Calculated properties

With GGA-PBE, we obtain for BaPbTi2O6 (I4mm) a crystallographic density Dx of 6.258 g/cm³, an average nearest-neighbor distance of 2.025 angstrom, an a-axis length of 5.501 angstrom, a c-axis lattice parameter of 9.405 angstrom and an average of the 4 shortest interatomic distances from the Ba site of 2.773 angstrom.
With GGA-PBEsol, we obtain for LaYSc2O6 (P4/mmm) a crystallographic density Dx of 5.361 g/cm³, an average nearest-neighbor distance of 2.165 angstrom, an a-axis length of 5.660 angstrom, a c-axis lattice parameter of 4.000 angstrom and an average of the 6 shortest interatomic distances from the Sc site of 2.001 angstrom.
With PBE+D3(BJ), we obtain for SnNbS2Se2 (P-6m2) a crystallographic density Dx of 5.620 g/cm³, an average nearest-neighbor distance of 2.606 angstrom, an a-axis length of 3.510 angstrom, a c-axis lattice parameter of 12.01 angstrom and an average of the 6 shortest interatomic distances from the Sn site of 2.601 angstrom.
With PBE+D3(BJ), we obtain for ordered MoS0.25Se1.75 (P3m1) a crystallographic density Dx of 6.907 g/cm³, an average nearest-neighbor distance of 2.507 angstrom, an a-axis length of 3.261 angstrom, a c-axis lattice parameter of 25.29 angstrom and an average of the 6 shortest interatomic distances from the Mo site of 2.512 angstrom.